First-principles data

r2SCAN meta-GGA predicts that Na3HF2 [Immm] (+1.6% uniaxial strain along [001], other dimensions held) has a lowest optical-branch frequency at the BZ center (negative for an imaginary mode) of 154.0 cm⁻¹, an average high-frequency dielectric constant of 2.088 and a n∞ (orientational average) of 1.445.
PET-OMat-S (machine-learned potential) gives trigonal Ru5Ge [P-3m1] (on the lattice of Fe5Ge) a lowest optical-branch frequency at the BZ center (negative for an imaginary mode) of -143.8 cm⁻¹.
DFT (PBEsol) gives Ga3AlN2P2 [Cm] a lowest optical-branch frequency at the BZ center (negative for an imaginary mode) of 77.99 cm⁻¹.
DFT (PBEsol) predicts that monoclinic MgAgSe2O6 [C2/m] (+1.2% uniaxial strain along [100]) has a lowest optical-branch frequency at the BZ center (negative for an imaginary mode) of 98.67 cm⁻¹.
r2SCAN meta-GGA gives stannite Cu2CdSnS4 [I-42m] (+1.2% uniaxial strain along [001]) a lowest optical-branch frequency at the BZ center (negative for an imaginary mode) of 61.48 cm⁻¹.
r2SCAN meta-GGA predicts that tetragonal SrLiSF [P4/nmm] has a lowest optical-branch frequency at the BZ center (negative for an imaginary mode) of 106.9 cm⁻¹, an average high-frequency dielectric constant of 3.494, a n∞ (orientational average) of 1.869 and a ne − no of -0.080.
vdW-DF3-opt1 predicts that cubic PbTaO3 [Pm-3m] has a lowest optical-branch frequency at the BZ center (negative for an imaginary mode) of 59.86 cm⁻¹.
HSEsol gives TiAl3-type NbGa3 (+0.8% uniaxial strain along [001]) a lowest optical-branch frequency at the BZ center (negative for an imaginary mode) of 94.71 cm⁻¹.
HSEsol predicts that tetragonal Sr2NbO4 [I4/mmm] (-1% uniaxial strain along [110]) has a lowest optical-branch frequency at the BZ center (negative for an imaginary mode) of 89.67 cm⁻¹.
r2SCAN meta-GGA predicts that monoclinic Sn2Si3C3 [Pm] (-0.5% biaxial strain in the (100) plane) has a lowest optical-branch frequency at the BZ center (negative for an imaginary mode) of 85.10 cm⁻¹.
PBE0 gives α-Al4SiC4 (+2% uniaxial strain along [1-100]) a lowest optical-branch frequency at the BZ center (negative for an imaginary mode) of 84.84 cm⁻¹.
HSE06 hybrid DFT predicts that rhombohedral ordered Zn0.2Cd0.8S0.4Se0.6 [R3m] (+1% biaxial strain in the (0001) plane) has a lowest optical-branch frequency at the BZ center (negative for an imaginary mode) of 27.69 cm⁻¹.
PET-MAD-S 1.6 (machine-learned potential) predicts that VMoSi3Ge [Cm] (+4.5% biaxial strain in the (100) plane, other dimensions held) has a lowest optical-branch frequency at the BZ center (negative for an imaginary mode) of 143.0 cm⁻¹.
DFT (PBEsol) gives orthorhombic TaWTi2Si4 [Pmm2] a lowest optical-branch frequency at the BZ center (negative for an imaginary mode) of 76.05 cm⁻¹.
DFT (PBEsol) gives tetragonal BaAu5Zn [I-4m2] a lowest optical-branch frequency at the BZ center (negative for an imaginary mode) of 24.62 cm⁻¹.
HSE06+D3(BJ) gives monoclinic POF [P21] a lowest optical-branch frequency at the BZ center (negative for an imaginary mode) of 58.72 cm⁻¹.